First-principles data

1. underdense amorphous InGaZnO₄ of density 5.53 g/cm³, O atom (bonded to 1 In and 2 Ga at 1.89 to 2.07 Å), defect-free, quenched sample 6: r2SCAN with semicore states (remark: such values missed their lab check; a learned potential made the glass) quadrupole coupling C_Q of ¹⁷O 6.12 MHz